DFT results

Crystal & Symmetry & System & Method & Remark & Result \\
\hline
zinc-blende BP & - & point defect Fe_B, atoms exchanged with reservoirs of the pure elements & HSE06 & a hybrid suits this metal reservoir poorly; not checked against measurements & formation energy with the Fermi level at midgap 3.54 eV; lowest-formation-energy charge state at midgap 0.00 e; defect formation energy ΔH_D,q (q = +1, E_F = E_V) 2.97 eV; defect formation energy ΔH_D,q (q = 0, E_F = E_V) 3.54 eV; defect formation energy ΔH_D,q (q = -1, E_F = E_V) 5.05 eV \\
cubic Y2O3 & Ia-3 & Hf on Y's site, on the 24d site with 6 O neighbours at a mean 2.28 Å, with the pure elements as reservoirs & rev-vdW-DF2 with HSE06 band edges & a lower state may be missing; not checked against measurements & formation energy with the Fermi level at midgap -0.32 eV; lowest-formation-energy charge state at midgap 1 e \\
HfO2 & Pca21 & point defect As_Hf, atoms exchanged with reservoirs of the pure elements & r2SCAN with HSE06 band edges & not checked against measurements & formation energy with the Fermi level at midgap 8.29 eV; lowest-formation-energy charge state at midgap -1 e \\
AlAs & - & point defect Ni_i, atoms exchanged with reservoirs of the pure elements & r2SCAN with HSE06 band edges & a lower state may be missing; not checked against measurements & formation energy with the Fermi level at midgap 1.32 eV; lowest-formation-energy charge state at midgap 0.00 e \\
wurtzite ZnO & - & K on Zn's site, with the pure elements as reservoirs & HSE06 & not checked against measurements & formation energy with the Fermi level at midgap 2.88 eV; lowest-formation-energy charge state at midgap -1 e; defect formation energy ΔH_D,q (q = 0, E_F = E_V) 3.88 eV; defect formation energy ΔH_D,q (q = -1, E_F = E_V) 4.15 eV \\
α-Sb2Te3 & - & point defect H_i, atoms exchanged with reservoirs of the pure elements & HSE06 & an unsure finite-size correction; a lower state may be missing; not checked against measurements & formation energy with the Fermi level at midgap 0.81 eV; lowest-formation-energy charge state at midgap -1 e; defect formation energy ΔH_D,q (q = +1, E_F = E_V) 0.84 eV; defect formation energy ΔH_D,q (q = -1, E_F = E_V) 1.02 eV \\
zinc-blende BAs & - & point defect W_i, atoms exchanged with reservoirs of the pure elements & rev-vdW-DF2 with HSE06 band edges & a lower state may be missing; not checked against measurements & formation energy with the Fermi level at midgap 6.31 eV; lowest-formation-energy charge state at midgap 0.00 e \\
WO3 & P21/c & interstitial Cl, with the pure elements as reservoirs & rev-vdW-DF2 with HSE06 band edges & a lower state may be missing; not checked against measurements & formation energy with the Fermi level at midgap 1.49 eV; lowest-formation-energy charge state at midgap 1 e \\
AlN & - & point defect Ag_i, atoms exchanged with reservoirs of the pure elements & HSE06 & a lower state may be missing; not checked against measurements & formation energy with the Fermi level at midgap 7.67 eV; lowest-formation-energy charge state at midgap 1 e; defect formation energy ΔH_D,q (q = +2, E_F = E_V) 4.53 eV; defect formation energy ΔH_D,q (q = +1, E_F = E_V) 4.87 eV; defect formation energy ΔH_D,q (q = -1, E_F = E_V) 14.76 eV \\
rhombohedral AlF3 & - & point defect Ta_i, atoms exchanged with reservoirs of the pure elements & HSE06 & a lower state may be missing; a hybrid suits this metal reservoir poorly; not checked against measurements & formation energy with the Fermi level at midgap 5.97 eV; lowest-formation-energy charge state at midgap 2 e; defect formation energy ΔH_D,q (q = +4, E_F = E_V) -12.63 eV; defect formation energy ΔH_D,q (q = +3, E_F = E_V) -9.30 eV; defect formation energy ΔH_D,q (q = +2, E_F = E_V) -4.57 eV; defect formation energy ΔH_D,q (q = +1, E_F = E_V) 1.65 eV \\
GeAsSe & Pnna & point defect Si_Se, atoms exchanged with reservoirs of the pure elements & HSE06 & not checked against measurements & formation energy with the Fermi level at midgap 2.28 eV; lowest-formation-energy charge state at midgap 0.00 e; defect formation energy ΔH_D,q (q = +2, E_F = E_V) 1.08 eV; defect formation energy ΔH_D,q (q = 0, E_F = E_V) 2.28 eV; defect formation energy ΔH_D,q (q = -2, E_F = E_V) 5.90 eV \\
cristobalite-like GeSe2 & I-42d & point defect P_i, atoms exchanged with reservoirs of the pure elements & r2SCAN+rVV10 with HSE06 band edges & a lower state may be missing; not checked against measurements & formation energy with the Fermi level at midgap 1.78 eV; lowest-formation-energy charge state at midgap -1 e \\
Si & - & point defect La_Si, atoms exchanged with reservoirs of the pure elements & rev-vdW-DF2 with HSE06 band edges & not converged with the cell's size; not checked against measurements & formation energy with the Fermi level at midgap 2.39 eV; lowest-formation-energy charge state at midgap 0.00 e \\
LiNbO3-type LiTaO3 & - & point defect F_i, atoms exchanged with reservoirs of the pure elements & HSE06 & a lower state may be missing; not checked against measurements & formation energy with the Fermi level at midgap -0.26 eV; lowest-formation-energy charge state at midgap -1 e; defect formation energy ΔH_D,q (q = -1, E_F = E_V) 2.49 eV \\
hexagonal BN & - & point defect La_B, atoms exchanged with reservoirs of the pure elements & r2SCAN+rVV10 with HSE06 band edges & not converged with the cell's size; not checked against measurements & formation energy with the Fermi level at midgap 3.93 eV; lowest-formation-energy charge state at midgap 0.00 e \\
Cu2O & Pn-3m & B on O's site, with the pure elements as reservoirs & HSE06 & not checked against measurements & formation energy with the Fermi level at midgap 3.97 eV; lowest-formation-energy charge state at midgap 0.00 e; defect formation energy ΔH_D,q (q = +1, E_F = E_V) 3.11 eV; defect formation energy ΔH_D,q (q = 0, E_F = E_V) 3.97 eV; defect formation energy ΔH_D,q (q = -1, E_F = E_V) 5.27 eV \\
GaP & - & point defect B_P, atoms exchanged with reservoirs of the pure elements & rev-vdW-DF2 with HSE06 band edges & not checked against measurements & formation energy with the Fermi level at midgap 2.00 eV; lowest-formation-energy charge state at midgap -2 e \\
t-ZrO2 & - & point defect Pt_Zr, atoms exchanged with reservoirs of the pure elements & HSE06 & a hybrid suits this metal reservoir poorly; not checked against measurements & formation energy with the Fermi level at midgap 10.69 eV; lowest-formation-energy charge state at midgap 0.00 e; defect formation energy ΔH_D,q (q = +5, E_F = E_V) 4.61 eV; defect formation energy ΔH_D,q (q = +4, E_F = E_V) 5.28 eV; defect formation energy ΔH_D,q (q = +3, E_F = E_V) 5.99 eV; defect formation energy ΔH_D,q (q = 0, E_F = E_V) 10.69 eV \\
3R-MoS2 & - & point defect As_Mo, atoms exchanged with reservoirs of the pure elements & rev-vdW-DF2 with HSE06 band edges & not checked against measurements & formation energy with the Fermi level at midgap 5.01 eV; lowest-formation-energy charge state at midgap -1 e \\
ordered Ga0.125Al0.875N & Cm & point defect Pt_Al, chemically ordered alloy, 2a site, 4 N neighbors, mean bond length 1.90 Å, elemental reservoirs & r2SCAN with HSE06 band edges & not checked against measurements & formation energy with the Fermi level at midgap 7.78 eV; lowest-formation-energy charge state at midgap 0.00 e \\
zinc-blende GeSi & F-43m & Cu on Ge's site, with the pure elements as reservoirs & r2SCAN with HSE06 band edges & not checked against measurements & formation energy with the Fermi level at midgap 1.95 eV; lowest-formation-energy charge state at midgap -1 e \\
InAs & - & point defect Pt_i, atoms exchanged with reservoirs of the pure elements & HSE06 & a lower state may be missing; a hybrid suits this metal reservoir poorly; not checked against measurements & formation energy with the Fermi level at midgap 1.16 eV; lowest-formation-energy charge state at midgap 1 e; defect formation energy ΔH_D,q (q = +1, E_F = E_V) 0.95 eV; defect formation energy ΔH_D,q (q = 0, E_F = E_V) 1.21 eV \\
ZnSe & - & point defect H_i, atoms exchanged with reservoirs of the pure elements & rev-vdW-DF2 with HSE06 band edges & not checked against measurements & formation energy with the Fermi level at midgap 1.31 eV; lowest-formation-energy charge state at midgap 1 e \\
4H-SiC & - & point defect Na_Si, Wyckoff 2a site with 4 C neighbours, mean distance 1.88 Å, chemical potentials set to the elemental phases & r2SCAN with HSE06 band edges & not converged with the cell's size; not checked against measurements & formation energy with the Fermi level at midgap 6.90 eV; lowest-formation-energy charge state at midgap 0.00 e \\
GaSb & - & point defect Ru_i, atoms exchanged with reservoirs of the pure elements & HSE06 & an unsure finite-size correction; a lower state may be missing; a hybrid suits this metal reservoir poorly; not checked against measurements & formation energy with the Fermi level at midgap 2.04 eV; lowest-formation-energy charge state at midgap 0.00 e; defect formation energy ΔH_D,q (q = 0, E_F = E_V) 2.04 eV \\
MgO & - & point defect H_O, atoms exchanged with reservoirs of the pure elements & HSE06 & not checked against measurements & formation energy with the Fermi level at midgap 4.82 eV; lowest-formation-energy charge state at midgap 1 e; defect formation energy ΔH_D,q (q = +1, E_F = E_V) 1.55 eV \\
In3AlAs4 & P-43m & C on As's site, an ordered alloy, with the pure elements as reservoirs & r2SCAN+rVV10 with HSE06 band edges & not checked against measurements & formation energy with the Fermi level at midgap 2.97 eV; lowest-formation-energy charge state at midgap -1 e \\
YAl3N4 & Cm & interstitial Na, an ordered alloy, with the pure elements as reservoirs & rev-vdW-DF2 with HSE06 band edges & a lower state may be missing; not checked against measurements & formation energy with the Fermi level at midgap 1.46 eV; lowest-formation-energy charge state at midgap 1 e \\
ordered In0.125Al0.875N & Cm & point defect P_N, chemically ordered alloy, 2a site, 4 Al neighbors, mean bond length 1.94 Å, elemental reservoirs & rev-vdW-DF2 with HSE06 band edges & not checked against measurements & formation energy with the Fermi level at midgap 3.22 eV; lowest-formation-energy charge state at midgap 0.00 e \\
InSb & - & point defect P_i, atoms exchanged with reservoirs of the pure elements & r2SCAN+rVV10 with HSE06 band edges & an unsure finite-size correction; a lower state may be missing; not checked against measurements & formation energy with the Fermi level at midgap 2.03 eV; lowest-formation-energy charge state at midgap 1 e \\
cubic AlP & - & point defect F_P, atoms exchanged with reservoirs of the pure elements & rev-vdW-DF2 with HSE06 band edges & not checked against measurements & formation energy with the Fermi level at midgap -1.17 eV; lowest-formation-energy charge state at midgap 0.00 e \\
ordered Hf0.5Zr0.5O2 & P21 & point defect As_i, chemically ordered alloy, elemental reservoirs (Δμ_i = 0 for all species) & HSE06 & a lower state may be missing; not checked against measurements & formation energy with the Fermi level at midgap 6.19 eV; lowest-formation-energy charge state at midgap 3 e; defect formation energy ΔH_D,q (q = +3, E_F = E_V) -2.43 eV; defect formation energy ΔH_D,q (q = +1, E_F = E_V) 3.74 eV; defect formation energy ΔH_D,q (q = -1, E_F = E_V) 11.01 eV \\